First-principles data

Compound & Symmetry & Method & Remark & Energy of mixing ΔE_mix (reference states: Sr₂CoPdN and Ba₂CoPdN, both in space group P4/mmm) [meV/atom] \\
\hline
BaSr₃Co₂Pd₂N₂ & Fmmm & SevenNet-0 (machine-learned potential) & doubtful: the cell and its end members may not have kept one structure & 7.316 \\